DFT results

With r²SCAN+rVV10, we obtain for the band of the Si-O stretch of OH bonded to Hf and Si (one mode per cell) at the reacting site after the step Hf-O-H* + ZnEt2 → Hf-O-ZnEt* + C2H6 (earlier: HfCl4 binds at O-H and loses Cl as HCl, then H2O replaces the grafted group's Cl with OH, releasing HCl (three times)) on α-cristobalite SiO2(101) with 4.9 single silanols per nm² (1.6 nm² cell) (remark: the product may have lower forms) a mean length of the stretching bonds of 1.669 Å and a Cartesian force constant between the bond's two atoms (along the bond) of 19.7 eV/Å².